Computed values

* BaLa2ZrO6 (space group P21/c, no. 14): PBEsol heat of formation -3.2 eV per atom
* NbSi6C7 (space group R3m): rev-vdW-DF2 (remark: doubtful: it includes the strain energy of another functional's geometry) heat of formation -0.2 eV per atom
* NaTl (space group Pm-3m): vdW-DF2 (remark: doubtful: it includes the strain energy of another functional's geometry) heat of formation -0.1 eV per atom; vs experimental value: NaTl (Fd-3m): formation enthalpy -33.08 kJ/mol, or -0.1714 eV/atom (298 K)
* KH2P (space group P21/m, no. 11): r2SCAN heat of formation -0.4 eV per atom
* Au4N3Br2Cl (space group C2): PBE+D3(BJ) (remark: doubtful: it includes the strain energy of another functional's geometry) heat of formation 0.8 eV per atom
* In3GaPSb2As (space group Pmm2): PET-OMAD-S (machine-learned potential) heat of formation -0.1 eV per atom
* PdTeSe (space group P3m1, no. 156): PET-OMat-S (machine-learned potential) heat of formation -0.3 eV per atom
* SnSSe (space group P21/m, no. 11): LDA (remark: doubtful: it includes the strain energy of another functional's geometry) heat of formation -0.4 eV per atom
* CeLaTe6 (space group Amm2): PBE+D3(BJ) heat of formation -1.0 eV per atom
* Zr3Ru2WSi3 (space group Amm2, no. 38): LDA (remark: doubtful: it includes the strain energy of another functional's geometry) heat of formation -0.9 eV per atom
* In3PSb2 (space group Imm2): PBEsol heat of formation -0.1 eV per atom
* In4As3P (space group P-43m, no. 215): LDA (remark: doubtful: it includes the strain energy of another functional's geometry) heat of formation -0.2 eV per atom
* MgCdTe2 (space group I-42d): PBE+D3 heat of formation -0.7 eV per atom
* Na4B2O5 (space group C2/c, no. 15): LDA (remark: doubtful: it includes the strain energy of another functional's geometry) heat of formation -2.4 eV per atom
* γ-TaNO: rSCAN (remark: doubtful: it includes the strain energy of another functional's geometry) heat of formation -2.2 eV per atom
* Bi4Te5S, isolated sheet: PBE+rVV10L (remark: doubtful: it includes the strain energy of another functional's geometry) heat of formation -0.2 eV per atom
* W3Mo2 (space group Fmmm, no. 69): optB88-vdW (remark: doubtful: it includes the strain energy of another functional's geometry) heat of formation 0.0 eV per atom
* WPdGe (space group P-62m, no. 189): LDA heat of formation 0.0 eV per atom
* In2TeSe (space group R3m, no. 160): MACE-MPA-0+D3(BJ) (machine-learned potential) heat of formation -0.4 eV per atom
* Mg2Cd4SeTe5 (space group Cm, no. 8): PBEsol+D3(BJ) (remark: doubtful: it includes the strain energy of another functional's geometry) heat of formation -0.5 eV per atom
* antimony selenide (space group Pnma, no. 62): MACE-MPA-0+D3(BJ) (machine-learned potential) heat of formation -0.3 eV per atom; vs experimental value: formation enthalpy -127.7 kJ/mol (298 K)
* Zr3WCo2Si3 (space group Amm2, no. 38): PBE heat of formation -0.7 eV per atom
* Bi4Sb2S9, isolated sheet: rev-vdW-DF2 (remark: doubtful: it includes the strain energy of another functional's geometry) heat of formation -0.4 eV per atom
* L12 VIr3: PET-MAD-S 1.6 (machine-learned potential) heat of formation -0.5 eV per atom